Simulation summary

r2SCAN gives carbon on the oxygen site near the interface of a-Al2O3 on a-In3GaZn2O8 (0.3 Å from interface 1 on the amorphous Al2O3 side) (remark: one site in one model; a metastable level in HSE06; the same calculation in HSE06 missed its lab check) a -1/-2 trap level above the valence band edge of amorphous In3GaZn2O8 of 0.99 eV.

r2SCAN gives gallium on the hafnium site near the interface of a-HfO2 on a-In3GaZn2O8 (d = 5.8 Å from interface 1 into a-HfO2, local coordination 6 × O) (remark: one site in one model; one charge is only metastable; the same calculation in HSE06 missed its lab check) a 0/-1 trap level above the valence band edge of amorphous In3GaZn2O8 of -0.35 eV.